{"compound": "Cs2SCl6", "space_group": "Fm-3m", "method": "HSE06", "calculated Eg^dir [eV]": 3.236}
{"compound": "InGa3P3Sb", "space_group": "P3m1", "system": "-0.8% biaxial strain in the (11-20) plane", "method": "HSEsol+SOC", "volume per atom [Å3/atom]": 22.8}
{"compound": "Cs2MgGeCl6", "space_group": "Fm-3m", "method": "PET-MAD-S 1.6 (machine-learned potential)", "compression modulus [GPa]": 31}
{"compound": "Sc3Ir2In3", "space_group": "P-62m", "method": "MS2", "electronic DOS in a window of about ±0.2 eV centered on the Fermi energy [states/eV per atom]": 0.607}
{"compound": "TlIn3H4O4", "space_group": "P1", "method": "PBEsol", "remark": "doubtful: it includes the strain energy of another functional's geometry", "formation energy [eV per atom]": -0.62}
{"compound": "CaMg2NBi", "space_group": "P4/mmm", "method": "mTASK", "electron effective mass m* [m_e]": 0.09}
{"compound": "Mn2Fe2PdCo", "space_group": "P2/m", "method": "vdW-DF-cx", "total magnetic moment per atom [μ_B/atom]": 2.33}
{"compound": "ZrGa2Al", "space_group": "P4/mmm", "method": "r2SCAN", "room-temperature resistivity [micro-ohm cm]": 14.3}
{"compound": "lithium niobite", "space_group": "P63/mmc", "system": "-3% uniaxial strain along [11-20], other dimensions held", "method": "r2SCAN", "remark": "without LO-TO splitting", "highest phonon wavenumber at q = 0 (without LO–TO splitting) [cm⁻¹]": 737}
{"compound": "HfRhNiSn", "space_group": "F-43m", "method": "r2SCAN", "remark": "without LO-TO splitting", "highest phonon wavenumber at q = 0 (without LO–TO splitting) [cm⁻¹]": 170}
{"compound": "IrPtAl2", "space_group": "Cmme", "system": "on the lattice of IrCuAl2", "method": "LDA", "electronic DOS in a window of about ±0.2 eV centered on the Fermi energy [states/eV per atom]": 0.426}
{"compound": "Rb2KTlI4", "space_group": "P2/m", "system": "+2.4% uniaxial strain along [100]", "method": "r2SCAN", "remark": "without LO-TO splitting", "highest phonon wavenumber at q = 0 (without LO–TO splitting) [cm⁻¹]": 108}
{"compound": "ZrNi2Ag3", "space_group": "P6/mmm", "method": "PET-OMat-S (machine-learned potential)", "Voigt–Reuss–Hill shear modulus [GPa]": 43.73, "E_VRH [GPa]": 117.0, "elastic constant C11 [GPa]": 183.0, "elastic constant C12 [GPa]": 107.9, "elastic constant C13 [GPa]": 78.75, "elastic constant C33 [GPa]": 189.5}
{"compound": "In2Ga3As4Sb", "space_group": "R3m", "method": "PET-OMAD-S (machine-learned potential)", "compression modulus [GPa]": 53}
{"compound": "CuZnHgBSe4", "space_group": "I-4", "system": "on the lattice of CuZnHgBS4", "method": "r2SCAN", "remark": "without LO-TO splitting", "highest phonon wavenumber at q = 0 (without LO–TO splitting) [cm⁻¹]": 702}
{"compound": "CoAgCu3", "space_group": "R3m", "method": "r2SCAN", "remark": "without LO-TO splitting", "highest phonon wavenumber at q = 0 (without LO–TO splitting) [cm⁻¹]": 248}